1. C₅H₄CaN₂O₅ [P2₁/c]: r2SCAN+rVV10 nearest-neighbour O–H distance 0.97 Å, nearest-neighbour N–H distance 1.04 Å, nearest-neighbour C–H distance 1.08 Å, nearest-neighbour C–O distance 1.26 Å, nearest-neighbour C–N distance 1.32 Å, nearest-neighbour Ca–O distance 2.31 Å
2. Rb₅RuO₄ [P4/nmm]: r2SCAN+rVV10 nearest-neighbour Ru–O distance 1.90 Å, nearest-neighbour Rb–O distance 2.72 Å
3. RbCuZrTeSe₂ [Cmcm]: r2SCAN+rVV10 nearest-neighbour Cu–Se distance 2.41 Å, nearest-neighbour Cu–Te distance 2.59 Å, nearest-neighbour Zr–Se distance 2.72 Å, nearest-neighbour Rb–Se distance 3.42 Å
4. Mn₄CoAuN₂ [P6̄m2]: DFT (r2SCAN) nearest-neighbour Mn–N distance 2.02 Å, nearest-neighbour Mn–Co distance 2.56 Å, nearest-neighbour Mn–Au distance 2.81 Å